Computed values

## Cr$_{3}$Mn$_{2}$O$_{12}$ (space group No. 14)
r2SCAN+U results
total magnetic moment per atom: 0.00 Bohr magnetons per atom

## AlZn$_{2}$AgSe$_{4}$ (space group No. 121)
r2SCAN meta-GGA results
total magnetic moment per atom: 0.00 Bohr magnetons per atom

## NiCoSi (space group No. 62)
r2SCAN meta-GGA results
remark: the magnetic order is undecided
total magnetic moment per atom: 0.00 Bohr magnetons per atom

## Rh$_{3}$Ba$_{4}$C$_{5}$ (space group No. 12)
r2SCAN meta-GGA results
total magnetic moment per atom: 0.00 Bohr magnetons per atom

## Y2ZrO5 (space group C2/c)
r2SCAN meta-GGA results
total magnetic moment per atom: 0.00 Bohr magnetons per atom

## CuBr$_{2}$O$_{6}$ (space group No. 4)
r2SCAN+U results
remark: the magnetic order is undecided
total magnetic moment per atom: 0.11 Bohr magnetons per atom

## Chevrel-phase Mo$_{6}$SmS$_{8}$
r2SCAN meta-GGA results
remark: 4f moments left out
total magnetic moment per atom: 0.00 Bohr magnetons per atom

## SnCdTeO$_{6}$ (space group No. 149)
HSEsol results
total magnetic moment per atom: 0.00 Bohr magnetons per atom

## Zn$_{4}$MgTe$_{5}$ (space group No. 82)
r2SCAN+rVV10 results
total magnetic moment per atom: 0.00 Bohr magnetons per atom

## In$_{5}$Se$_{8}$ (space group No. 111)
r2SCAN meta-GGA results
remark: the magnetic order is undecided
total magnetic moment per atom: 0.08 Bohr magnetons per atom

## La3NiGa10 (space group Pmmm)
r2SCAN+rVV10 results
total magnetic moment per atom: 0.00 Bohr magnetons per atom

## Cr$_{2}$ScTlO$_{8}$ (space group No. 12)
r2SCAN+U results
total magnetic moment per atom: 0.00 Bohr magnetons per atom